Computed values

Compound & Symmetry & Functional & Remark & Result \\
\hline
orthorhombic Mn1 O2 Sr1 & Pna21, no. 33 & r2SCAN & - & maximum local moment m_max 3.82 μ_B; saturation magnetization 0.00 T; energy of the lowest non-ferromagnetic order relative to the ferromagnetic state -106 meV per magnetic atom \\
tetragonal Ba2 Fe4 O11 Sm2 & P4/mmm, no. 123 & r2SCAN & 4f moments left out & maximum local moment m_max 3.60 μ_B; saturation magnetization 0.00 T; energy of the lowest non-ferromagnetic order relative to the ferromagnetic state -366 meV per magnetic atom \\
monoclinic O4 Ru1 Zr1 & P21/c, no. 14 & r2SCAN & - & maximum local moment m_max 1.05 μ_B; saturation magnetization 0.00 T; energy of the lowest non-ferromagnetic order relative to the ferromagnetic state -117 meV per magnetic atom \\
trigonal Co1 Mn1 O6 Sc2 & P31m, no. 157 & r2SCAN+U & the magnetic order is undecided & maximum local moment m_max 3.22 μ_B; saturation magnetization 0.22 T; energy of the lowest non-ferromagnetic order relative to the ferromagnetic state -26 meV per magnetic atom \\
TiW2O7 & P-1 & HSE06+D3 & the magnetic order is undecided & maximum local moment m_max 0.85 μ_B; saturation magnetization 0.21 T; energy of the lowest non-ferromagnetic order relative to the ferromagnetic state 0.0 meV per magnetic atom \\
tetragonal F6 Fe1 Mn2 & P42/mnm, no. 136 & r2SCAN+U & - & maximum local moment m_max 4.24 μ_B; saturation magnetization 0.00 T; energy of the lowest non-ferromagnetic order relative to the ferromagnetic state -20 meV per magnetic atom \\
Cu2FeGaS4 & P2221 & r2SCAN & - & maximum local moment m_max 3.41 μ_B; saturation magnetization 0.00 T; energy of the lowest non-ferromagnetic order relative to the ferromagnetic state -257 meV per magnetic atom \\
monoclinic Co6 In1 N3 & Cm, no. 8 & r2SCAN & the magnetic order is undecided & maximum local moment m_max 1.55 μ_B; saturation magnetization 0.03 T; absolute DOS spin polarization at EF 39 % \\
orthorhombic C6 La1 Mn3 Th2 & Amm2, no. 38 & PBEsol & the magnetic order is undecided & maximum local moment m_max 1.50 μ_B; saturation magnetization 0.00 T; absolute DOS spin polarization at EF 0.00 %; energy of the lowest non-ferromagnetic order relative to the ferromagnetic state -6 meV per magnetic atom \\
FeCoGe4 & P4/nbm & r2SCAN & - & maximum local moment m_max 2.35 μ_B; saturation magnetization 0.00 T; absolute DOS spin polarization at EF 0.00 %; energy of the lowest non-ferromagnetic order relative to the ferromagnetic state -97 meV per magnetic atom \\
triclinic Co2 Mn1 O6 Si1 & P-1, no. 2 & r2SCAN+U & the magnetic order is undecided & maximum local moment m_max 2.81 μ_B; saturation magnetization 0.00 T; energy of the lowest non-ferromagnetic order relative to the ferromagnetic state -2 meV per magnetic atom \\
BaMnCrO6 & P63mc & r2SCAN+U & - & maximum local moment m_max 2.57 μ_B; saturation magnetization 0.00 T; energy of the lowest non-ferromagnetic order relative to the ferromagnetic state -3 meV per magnetic atom \\
monoclinic Ca5 Co6 La1 N6 & P21/m, no. 11 & r2SCAN & - & maximum local moment m_max 1.39 μ_B; saturation magnetization 0.00 T; absolute DOS spin polarization at EF 0.00 %; energy of the lowest non-ferromagnetic order relative to the ferromagnetic state -166 meV per magnetic atom \\
orthorhombic Co3 Ga3 Zn1 & Pnma, no. 62 & r2SCAN & - & maximum local moment m_max 1.20 μ_B; saturation magnetization 0.00 T; absolute DOS spin polarization at EF 0.00 % \\
FeO2 & P42/mnm & r2SCANh & - & maximum local moment m_max 3.13 μ_B; saturation magnetization 0.00 T; energy of the lowest non-ferromagnetic order relative to the ferromagnetic state -164 meV per magnetic atom \\
monoclinic O7 Rh2 W1 & Pc, no. 7 & r2SCAN+rVV10 & the magnetic order is undecided & maximum local moment m_max 0.42 μ_B; saturation magnetization 0.15 T; absolute DOS spin polarization at EF 9 %; energy of the lowest non-ferromagnetic order relative to the ferromagnetic state 0.0 meV per magnetic atom \\
tetragonal Cu5 Fe3 & I4/mmm, no. 139 & r2SCAN & - & maximum local moment m_max 3.02 μ_B; saturation magnetization 0.00 T; absolute DOS spin polarization at EF 0.00 %; energy of the lowest non-ferromagnetic order relative to the ferromagnetic state -17 meV per magnetic atom \\
orthorhombic Fe1 H1 Mn1 O3 & Pmmn, no. 59 & r2SCAN+U+rVV10 & - & maximum local moment m_max 4.10 μ_B; saturation magnetization 0.00 T; energy of the lowest non-ferromagnetic order relative to the ferromagnetic state -150 meV per magnetic atom \\
triclinic Ag2 Cu2 O5 Se1 & P-1, no. 2 & r2SCAN+rVV10 & - & maximum local moment m_max 0.56 μ_B; saturation magnetization 0.00 T \\
monoclinic Mn1 P4 Si2 & Cm, no. 8 & PBEsol & - & maximum local moment m_max 0.83 μ_B; saturation magnetization 0.10 T; absolute DOS spin polarization at EF 59 %; energy of the lowest non-ferromagnetic order relative to the ferromagnetic state 27 meV per magnetic atom \\
trigonal Hf1 Mn1 N2 & P3m1, no. 156 & r2SCAN+U & - & maximum local moment m_max 3.84 μ_B; saturation magnetization 0.00 T; energy of the lowest non-ferromagnetic order relative to the ferromagnetic state -212 meV per magnetic atom \\
tetragonal Al2 Fe3 & I4, no. 79 & PBEsol & - & maximum local moment m_max 2.03 μ_B; saturation magnetization 1.06 T; absolute DOS spin polarization at EF 31 %; energy of the lowest non-ferromagnetic order relative to the ferromagnetic state 32 meV per magnetic atom \\
monoclinic Co1 Mg1 Te3 & P21, no. 4 & r2SCAN+rVV10 & the magnetic order is undecided & maximum local moment m_max 1.23 μ_B; saturation magnetization 0.09 T; absolute DOS spin polarization at EF 89 %; energy of the lowest non-ferromagnetic order relative to the ferromagnetic state 0.0 meV per magnetic atom \\
cubic Ga3 La3 Th4 & Im-3m, no. 229 & r2SCAN & the magnetic order is undecided & maximum local moment m_max 0.12 μ_B; saturation magnetization 0.06 T; absolute DOS spin polarization at EF 8 %; energy of the lowest non-ferromagnetic order relative to the ferromagnetic state 2 meV per magnetic atom \\
orthorhombic As2 Cr1 V1 Zr2 & Immm, no. 71 & r2SCAN & - & maximum local moment m_max 2.66 μ_B; saturation magnetization 0.11 T; absolute DOS spin polarization at EF 14 % \\
NiPd3Cu2 & Cmmm & PBEsol & - & maximum local moment m_max 0.80 μ_B; saturation magnetization 0.19 T; absolute DOS spin polarization at EF 57 %; energy of the lowest non-ferromagnetic order relative to the ferromagnetic state 11 meV per magnetic atom \\
orthorhombic Ge1 O4 Re1 & Cmmm, no. 65 & r2SCAN & - & maximum local moment m_max 1.26 μ_B; saturation magnetization 0.00 T; energy of the lowest non-ferromagnetic order relative to the ferromagnetic state -161 meV per magnetic atom \\
tetragonal Li1 Ni2 O5 P1 & I41md, no. 109 & r2SCAN+U & - & maximum local moment m_max 1.69 μ_B; saturation magnetization 0.00 T; energy of the lowest non-ferromagnetic order relative to the ferromagnetic state -6 meV per magnetic atom \\
orthorhombic Fe1 O6 Sc2 Y1 & Ibca, no. 73 & r2SCAN+U & - & maximum local moment m_max 4.02 μ_B; saturation magnetization 0.00 T; energy of the lowest non-ferromagnetic order relative to the ferromagnetic state -4 meV per magnetic atom \\
Mn2SiTe4 & P-4m2 & r2SCAN+rVV10 & - & maximum local moment m_max 4.04 μ_B; saturation magnetization 0.00 T; energy of the lowest non-ferromagnetic order relative to the ferromagnetic state -479 meV per magnetic atom \\
monoclinic Au2 O5 Ru1 & P21/c, no. 14 & r2SCAN+rVV10 & - & maximum local moment m_max 0.99 μ_B; saturation magnetization 0.00 T; absolute DOS spin polarization at EF 0.00 %; energy of the lowest non-ferromagnetic order relative to the ferromagnetic state -63 meV per magnetic atom \\
CrRhSn2 & P21 & r2SCAN & - & maximum local moment m_max 3.40 μ_B; saturation magnetization 0.00 T; absolute DOS spin polarization at EF 0.00 %; energy of the lowest non-ferromagnetic order relative to the ferromagnetic state -11 meV per magnetic atom \\